(101)-oriented Tb$_2$Fe$_2$NiSi$_5$ surface (space group Ibam, no. 72) by DFT (r2SCAN) -> surface energy per unit area 1.4 J m⁻²
(11$\bar{2}$3)-oriented ScHfVMo$_3$C$_6$ surface (space group P$\bar{6}$c2, no. 188) by DFT (r2SCAN) -> surface energy per unit area 2.5 J m⁻²
(102)-oriented Ca$_3$YS$_4$ surface (space group Pmmm, no. 47) by DFT (r2SCAN) -> E$_{vac}$ − E$_F$ 2.0 eV
VCo$_2$Zn (space group Fm$\bar{3}$m, no. 225) by DFT (r2SCAN) -> ΔE$_f$ -0.2 eV/atom
HoErWB6 (space group Pbam), (311) surface by r2SCAN+rVV10 -> surface energy per unit area 2.6 J m⁻²
Ca$_4$Pb$_4$FeAl$_3$V$_4$O$_{24}$ (space group P$\bar{4}$3m, no. 215) by hybrid DFT (HSE06) -> net spin moment 0.0 μ_B/atom
IrPd$_4$Sb$_5$ (space group C2/c, no. 15) by DFT (r2SCAN) -> calculated density 9.98 g/cm3, formation energy ΔE$_{cp}$ relative to the most competing phases 43 meV/atom, energy of cohesion 4.00 eV/atom, DOS at the Fermi level 0.48 per eV per atom
Nd$_3$Cu$_3$Sb$_4$ (space group R3m, no. 160) by r2SCAN+rVV10 -> bulk modulus B$_0$ 62 GPa